formula  space group  case  method  result
Al2 N5 Sc2 Y1  R3m  -  GGA-PBEsol  softest optical mode frequency at q = 0 (negative if unstable) 112.4 cm-1
K4ZnSb2  R-3m  -2% biaxial strain in the (10-10) plane  HSE  softest optical mode frequency at q = 0 (negative if unstable) 22.07 cm-1
ordered CdS0.75Se0.25  Amm2  -  r²SCAN  softest optical mode frequency at q = 0 (negative if unstable) 36.61 cm-1; lattice thermal conductivity at 300 K, averaged over x, y and z 8.863 W/(m K); directionally averaged lattice thermal conductivity at 300 K without isotope scattering 9.117 W/(m K)
TiRh3  Pm-3m  -1.5% uniaxial strain along [111]  PET-MAD-S 1.6 (machine-learned potential)  softest optical mode frequency at q = 0 (negative if unstable) 167.9 cm-1
Ga3 In3 P4 Sb2  P3m1  in the unit cell of In3Ga3As4Sb2  GGA-PBEsol  softest optical mode frequency at q = 0 (negative if unstable) 28.46 cm-1
C1 Ga2 Mn2 Y1  P4/mmm  -3% uniaxial deformation along [100], cell otherwise fixed  GGA-PBEsol  softest optical mode frequency at q = 0 (negative if unstable) 142.8 cm-1
Cs3AuCl2  I4/mmm  -  r²SCAN  softest optical mode frequency at q = 0 (negative if unstable) 18.04 cm-1; average high-frequency dielectric constant 2.777; isotropically averaged refractive index n(λ → ∞) 1.667; optical birefringence (extraordinary minus ordinary) -0.045
N1 Sc2  R-3m  -  PET-OMat-S (machine-learned potential)  softest optical mode frequency at q = 0 (negative if unstable) 45.54 cm-1